Simulation summary

When an H at an O vacancy site in amorphous Sn Zn oxide with Sn and Zn in the atomic ratio 2:1 is calculated with r²SCAN (remark: a learned potential made the glass; not checked against measurements; in r2SCAN it would probably ionise first at some sites), the SD over sites of the lowest one-hop barrier from H on a metal to a hydroxyl, charge state +1 is 0.57 eV. We ran HSE on interstitial F in amorphous In-Ga-Zn-O with an In:Ga:Zn atomic ratio of 1:1:2 (remark: a learned potential made the glass; not checked against measurements; a lower hop is often missed; one hop doesn't show how mobile it is) and found that its standard deviation over sites of the lowest single-hop barrier for F migration, charge -1 is 0.34 eV. We ran r²SCAN on interstitial oxygen in low-density amorphous InGaZnO$_{4}$ (4.75 g/cm³) (remark: a learned potential made the glass; not checked against measurements; a lower hop is often missed) and found that its standard deviation over sites of the lowest single-hop barrier (charge -2, the spare oxide ion moves on) is 0.21 eV. We ran DD-PBE0 on H interstitial in amorphous In-Si-O (In:Si = 14:1) (remark: a learned potential made the glass; not checked against measurements; in r2SCAN it would probably ionise first at some sites) and found that its standard deviation of the minimum single-jump activation energy across sites (H hopping among metals, charge -1) is 0.29 eV.